First-principles data

Calculations on HfW on an Al2O3 substrate with r2SCAN (remark: a learned potential made the glass; this method failed a lab check: effective work function on HfO₂) yield an effective work function of 3.79 eV.
Calculations on CoHf on a HfO2 substrate with r2SCAN (remark: a learned potential made the glass; this method failed a lab check: effective work function on HfO₂) yield an effective work function of 3.66 eV.
Calculations on W3Ni on a ZrO2 substrate with r2SCAN (remark: a learned potential made the glass; this method failed a lab check: effective work function on HfO₂) yield an effective work function of 4.11 eV.
Calculations on Ta3In on a HfO2 substrate with r2SCAN (remark: a learned potential made the glass; this method failed a lab check: effective work function on HfO₂) yield an effective work function of 3.88 eV.
With r2SCAN, we obtain for SbW on amorphous SiO2 (remark: a learned potential made the glass) an effective work function of 4.40 eV, a work function of the parted electrode of 4.41 eV and a unrelaxed work of separation of 0.029 J/m².
Calculations on W3Cu on a SiO2 substrate with r2SCAN (remark: a learned potential made the glass) yield an effective work function of 4.20 eV, a work function of the parted electrode of 4.26 eV and a unrelaxed work of separation of 1.62 J/m².
With r2SCAN, we obtain for NiOs on an Al2O3 substrate (remark: a learned potential made the glass; this method failed a lab check: effective work function on HfO₂) an effective work function of 4.50 eV.
Calculations on BiCa on an Al2O3 substrate with r2SCAN (remark: a learned potential made the glass; this method failed a lab check: effective work function on HfO₂) yield an effective work function of 3.48 eV.